DFT-LDA gives Pca2_1 Hf0.5Zr0.5O2:(Y,Ge) with 6.25% Y and 3.12% Ge on the cation sublattice and 1.56% charge-compensating V_O on the O sublattice (zero stress, one Zr15Hf14Y2GeO63 special quasirandom structure (SQS)) (remark: not checked against measurements) a VRH bulk modulus of 218 GPa and a G_VRH of 97 GPa.

transition-state theory on r2SCAN+rVV10 predicts that the reaction O-H* + MoO2Cl2 → O-MoO2Cl* + HCl at a full inhibitor layer of tris(dimethylamino)(methyl)silane (bound by SiMe(NMe2)3 + H* → SiC5H15N2* + C2H7N; 1.4 per nm²), less one molecule per cell, on amorphous SiO2 surface bearing 4.1 OH groups per nm² (A = 1.45 nm², P = 10 Pa) (remark: not checked against measurements; one patch of a glass that a learned potential made; the slab has a lower form; with estimated vibrations) has an Arrhenius activation energy of the reaction from the adsorbed state at 400 °C of 0.74 eV, a log10 of the attempt frequency for reaction from the adsorbed state in s⁻¹ at 400 °C of 13.2, a decadic logarithm of the rate coefficient in s⁻¹ for reaction out of the adsorbed state at 400 °C of 7.7, a common logarithm of the rate coefficient for the reverse process (per second) at 400 °C of 9.3, an Arrhenius activation energy for desorption of the gaseous product at 400 °C of 0.52 eV and a log10(ν_des / s⁻¹) of the gaseous product at 400 °C of 16.0.

TASK predicts that an O vacancy near the interface of amorphous SiO2 on amorphous InGaZnO4 (1.6 Å into the amorphous SiO2 from interface 1, at a site bonded to 2 Si + 1 Zn) (remark: one site in one model; shallow levels aren't counted) has a stable charge state at the a-InGaZnO4 VBM of 2 e and a defect charge state with the Fermi level at the conduction band edge of amorphous InGaZnO4 of 0.00 e.

scalar-relativistic Hartree-Fock predicts that an isolated pair of neutral K and Lu atoms (lowest electronic state found, classical scattering by the repulsive part of the potential, by centre-of-mass energy) (remark: not checked against measurements) has a momentum-transport cross section for collisions at 100 eV of 4.54 Å², a momentum-transport cross section for collisions at 300 eV of 2.65 Å², a momentum-transport cross section for collisions at 1000 eV of 1.39 Å² and a momentum-transport cross section for collisions at 3000 eV of 0.723 Å².